First-principles data

At the r2SCAN level, NbAu₂ (P6/mmm) (at a pressure of 12 GPa) shows a DOS within ~0.2 eV of EF of 0.270 states/eV per atom and an average electron speed at the Fermi level of 6.999 10⁵ m/s.